Calculated properties

Cu adatom (single) on Cu(111), top layer Cu_3Zr in composition | r2SCAN+rVV10 (remark: this method missed its lab check on metal adatoms; the added element's arrangement is assumed) | atomic adsorption energy with respect to the isolated atom (negative means binding) -3.653 eV
a single Mo adatom on W(110) under 1.5% of biaxial tension | RPBE (remark: the same calculation in r2SCAN+rVV10 missed its lab check on metal adatoms) | atomic adsorption energy with respect to the isolated atom (negative means binding) -5.214 eV
single Cu adatom on a pseudomorphic monolayer Cu film on Ru(0001) | RPBE (remark: the same calculation in r2SCAN+rVV10 missed its lab check on metal adatoms; the added element's arrangement is assumed) | atomic adsorption energy with respect to the isolated atom (negative means binding) -2.376 eV
a single Mn adatom on Mo(110) | r2SCAN+rVV10 (remark: this method missed its lab check on metal adatoms) | atomic adsorption energy with respect to the isolated atom (negative means binding) -3.312 eV